At the r2SCAN ΔSCF on r2SCAN+rVV10 geometries level, a C atom (in CH2O2; bonded to H and 2 O, and to C of the surface) of reacted HCOOH (turned into C2H5O2 (with CH3 from the slab, on Si)) on α-cristobalite SiO2(101) with 2.4 OSiMe3 and 2.4 OH per nm² (coverage 0.61 per nm²) (remark: not checked against measurements; one of several forms of this termination; other products may be lower) shows a C 1s core-level shift relative to C bonded to H and 2 O in gas-phase HCOOH of -2.81 eV, an initial-state part of the C 1s shift (relative to C bonded to H and 2 O in gaseous HCOOH) of -1.01 eV and a final-state (screening) part of the C 1s shift (relative to C bonded to H and 2 O in gaseous HCOOH) of -1.80 eV. At the HSE06 ΔSCF on r2SCAN+rVV10 geometries level, a C atom (bonded to 2 H, C and Al; C-C 1.54 Å, C-Al 1.98 Å) of intact adsorbed AlEt3 on bare (-111) surface of monoclinic HfO2 (adsorbed at an areal density of 0.76/nm²) (remark: not checked against measurements) shows a binding-energy shift ΔE_B of the C 1s level relative to C with 2 H, C and Al as neighbors in gaseous Et3Al of -1.25 eV. According to r2SCAN ΔSCF on r2SCAN+rVV10 geometries, a C atom (bonded to O and Co, and to 3 Ru of the surface; one of 2 alike) of intact adsorbed CoCp(CO)2 on (0001) face of ruthenium with 25% of its hcp hollows filled by oxygen in a 2×2 superstructure (adsorbed at an areal density of 0.99/nm²) (remark: not checked against measurements) has a C 1s core-level shift relative to C bonded to O and Co in gas-phase CoCp(CO)2, after adding the work function of the adsorbate-free surface of -2.22 eV, an initial-state part of the C 1s shift (relative to C bonded to O and Co in gaseous CoCp(CO)2, after adding the adsorbate-free surface's work function) of 1.09 eV and a final-state (screening) part of the C 1s shift (relative to C bonded to O and Co in gaseous CoCp(CO)2, after adding the adsorbate-free surface's work function) of -3.31 eV.